| crystal | symmetry | functional | bulk modulus [GPa] |
|---|---|---|---|
| Ba2MgO3 | No. 71 | DFT (r2SCAN) | 85 |
| Yb4ScAlSi4 | P4/m | DFT (r2SCAN) | 70 |
| Al3C4Ti2 | No. 194 | DFT (PBE) | 192 |
| FeO6Os2 | No. 136 | r2SCAN+U | 248 |